Calculations on triclinic Pd4TeSe3S4 [P1, no. 1] with DFT (PBEsol) yield an energy of formation of -0.29 eV/atom. Calculations on hexagonal Cr3Ag2Se6Te [P-62m, no. 189] with rev-vdW-DF2 (remark: doubtful: it includes the strain energy of another functional's geometry) yield an energy of formation of -0.25 eV/atom. With MACE-MPA-0 (machine-learned potential), we obtain for Y4O3S3 [Pm] an energy of formation of -2.84 eV/atom. With DFT (r2SCAN), we obtain for hexagonal ReZrSi [P-62m, no. 189] (remark: doubtful: it includes the strain energy of another functional's geometry) an energy of formation of -0.83 eV/atom. With PBE+D3(BJ), we obtain for monoclinic HgCdCl4 [C2/m, no. 12] an energy of formation of -0.96 eV/atom. With DFT (PBEsol), we obtain for hexagonal Ag3Ca3AsP2 [P-62m, no. 189] an energy of formation of -0.82 eV/atom. With PET-MAD-S 1.6 (machine-learned potential), we obtain for ThCd2 [P6/mmm] an energy of formation of -0.27 eV/atom. Calculations on cuprite (Cu2O) with vdW-DF-C09 (remark: doubtful: it includes the strain energy of another functional's geometry) yield an energy of formation of -0.39 eV/atom. As measured, it has a formation enthalpy of -169 kJ/mol (298 K). With PET-MAD-S 1.6 (machine-learned potential), we obtain for 1T-TiSe2 (remark: doubtful: it includes the strain energy of another functional's geometry) an energy of formation of -1.29 eV/atom. With DFT (PBEsol), we obtain for Nb3CN2 [C2/m] an energy of formation of -1.04 eV/atom. With WC, we obtain for trigonal SrBa2Si6N2O12 [P3, no. 143] (remark: doubtful: it includes the strain energy of another functional's geometry) an energy of formation of -2.78 eV/atom. With SevenNet-0+D3(BJ) (machine-learned potential), we obtain for cubic Bi4Pt4GdLa3 [P-43m, no. 215] an energy of formation of -1.02 eV/atom.